formula & space group & case & theory & volume [Å³ per atom] \\
\hline
monoclinic ordered Ge$_{0.5}$Si$_{0.5}$O$_2$ & P2$_1$/c & -0.75% uniaxial deformation along [001] & rigid-ion Morse (force field) & 8.8 \\
hexagonal Cu$_2$AsCl & P$\bar{6}$m2 & pressure: 6 GPa & PBE+D3(BJ) & 17.6 \\